Compound & Case & Method & Isotropic ¹³C hyperfine coupling constant [MHz] & Dipolar part of the ¹³C hyperfine interaction, (A∥ − A$_{iso}$)/2 [MHz] & Local spin population from Voronoi analysis [electrons] \\
\hline
zinc blende carborundum & (H$_\text{i}$ + V$_\text{Si}$) complex, 3C polytype, charge -1, spin 1, about C3v symmetry, nucleus: C with 1 H at 1.10 Å and 3 Si at 1.86 Å, 3.31 Å from the atom with the most spin & DD-PBE0 on HSE06 geometries & -5.05 & -0.10 & 0.006 \\